DFT results

At the DFT-PBEsol level, Zr3Mo3Si2 [R32] (-2% in-plane biaxial strain, (0001)-oriented (pseudocubic {111})) shows a lattice constant a of 7.100 angstrom and a c of 8.925 angstrom.
At the DFT-PBEsol level, PtPd2Ni3Si3 [Amm2] shows an electronic density of states near the Fermi level (within about 0.2 eV) of 0.244 states/eV per atom, a Voigt–Reuss–Hill shear modulus of 69.81 GPa and a Young's modulus E in the Hill approximation of 189.4 GPa.
According to r2SCAN+D4, InGa5Te6 [Cm] (remark: doubtful: it includes the strain energy of another functional's geometry) has a formation energy per atom of -0.4 eV per atom.
At the DFT-PBEsol level, Ca2AsBr [P3m1] shows a relative permittivity ε_r (electronic contribution, averaged over directions) of 5.315 and a n_avg (long-wavelength limit, mean over directions) of 2.305.
At the MACE-MPA-0 (machine-learned potential) level, a sheet of Ge2NCl [Pmn21] (1 ML) (remark: doubtful: it includes the strain energy of another functional's geometry) shows a formation energy per atom of -0.2 eV per atom.
According to DFT (LDA), a (11-20)-oriented GaAlNP surface [P3m1] (3.5 Å thin film) has a CBM depth below vacuum of 3.3 eV.
At the DFT-PBEsol level, a (0 0 1)-oriented PdSeS surface [P21/c] (11.3 Å thin film) shows a specific surface energy of 0.7 J m-2.
According to PET-OMAD-S+D3(BJ) (machine-learned potential), a sheet of Sb2Se3 [Pnma] (1 layer) has a formation energy per atom of -0.1 eV per atom.
According to DFT-r2SCAN, a (1 1 0)-oriented half-Heusler ZrCoSb surface [F-43m] (4.3 Å thin film) has a calculated direct band gap of 0.403 eV.
According to PBE+D3(BJ), Sr2CuO2I2 [I4/mmm] has an electronic density of states near the Fermi level (within about 0.2 eV) of 0.145 states/eV per atom.
According to DFT (LDA), a (1 1 0)-oriented tetragonal CrB surface [I41/amd] (4.1 Å thin film) (remark: doubtful: it includes the strain energy of another functional's geometry) has a specific surface energy of 3.5 J m-2.
According to rev-vdW-DF2, a sheet of tetragonal BiOI (1 ML) has a directional harmonic mean hole mass ⟨1/m_h*⟩⁻¹ of 0.488 mₑ.
According to DFT-PBE, lead at the indium position (next to 1 P and 3 Sb) in In2PSb [R3m] (1-in-14 replacement) (remark: doubtful) has an electronic density of states near the Fermi level (within about 0.4 eV) of 0.136 states/eV per atom.
At the DFT-PBEsol level, antimony at the germanium position (4-fold site) in SnGe4SiN8 [C2/m] (1-in-8 replacement) shows a ΔE_sub of 2.3 eV.
According to DFT-r2SCAN, In5AlAs5P [Pmm2] has a formation energy per atom of -0.4 eV per atom.
At the PBE+D3(BJ) level, lead at the aluminum position (next to 1 Al and 3 S) in Al2SeS [P-6m2] (1-in-16 replacement) shows a ΔE_sub of 1.9 eV.
According to DFT-PBEsol, SnSi6Ge7 [C2] has a lattice constant a of 12.55 angstrom, a b of 5.617 angstrom, a c of 8.878 angstrom and a conventional unit-cell parameter β of 98.16 degrees.
At the r2SCAN+rVV10 level, a sheet of TaWS4 [Cm] (2 monolayers) shows an electronic density of states near the Fermi level (within about 0.2 eV) of 0.174 states/eV per atom.
At the DFT-PBE level, neutral oxygen in an interstitial position in L12 TiPd3 (32-atom simulation cell, Ti-rich chemical potentials) (remark: doubtful: it includes the strain energy of another functional's geometry) shows a formation enthalpy of 0.1 eV.
According to DFT-PBEsol, a sheet of ZrSnSe3S has a formation energy per atom of -0.8 eV per atom.
According to DFT-r2SCAN, titanium at the vanadium position in ZrVF6 [I4/mmm] (1-in-4 replacement) has a net spin magnetic moment per cell of 1 Bohr magnetons and a highest spin magnetic moment among all atomic sites of 2.171 Bohr magnetons.
At the DFT (LDA) level, KCaCO3F [P-6m2] shows a calculated direct band gap of 4.007 eV.
According to DFT (LDA), a neutral silicon monovacancy (site 6 of 7) in Ge5Si7 [P3m1] (36-atom simulation cell, Si-rich chemical potentials) (remark: doubtful: it includes the strain energy of another functional's geometry) has a formation enthalpy of 2.3 eV.
According to r2SCAN+rVV10, a sheet of rhombohedral MoS2 (4 monolayers) (remark: doubtful) has a CBM depth below vacuum of 4.3 eV. Experiment gives MoS2 (P63/mmc) an electron affinity of 4 eV.